DFT results

1. rhombohedral Al2CS(11-20) in R3m, #160, slab thickness = 5.1 Å: MACE-MPA-0 (machine-learned potential) surface energy 0.7 J/m²